First-principles data

With r2SCAN, we obtain for Li₂ThP₂ (space group P-3m1) (remark: without LO-TO splitting) a highest-frequency Γ mode without LO–TO splitting of 370 1/cm.

With r2SCAN, we obtain for CaFe2PN (space group Cmcm) a centroid of the phonon DOS of 295 1/cm, a first-moment Debye temperature of 566 K, a largest phonon band gap of 311 1/cm, a vibrational zero-point energy of 54.9 meV per atom and a mass-specific isochoric heat capacity at 298 K of 0.528 kJ/(kg K).

Calculations on GeSi₇O₁₆ (space group P3₁21) (T/K = 600) with r2SCAN yield a κ_ph of 2.4 W/m-K, a k_L (no isotope scattering) of 2.4 W/m-K, a κ_lat (grain size 100 nm) of 2.2 W/m-K, a lattice thermal diffusivity (D_lat) of 0.87 mm²/s, a constant-volume heat capacity of 2.73 MJ/(m³ K) and a specific-heat-weighted anharmonic phonon linewidth in percent of frequency of 4.3.

With r2SCAN+rVV10, we obtain for CaGaAlSe4 (space group P4/nbm) (at 600 K) a median speed of the phonons responsible for heat conduction along the easiest heat-flow direction of 1.8 km s⁻¹ and a median heat-carrier lifetime in the most thermally conductive direction of 4.2 ps.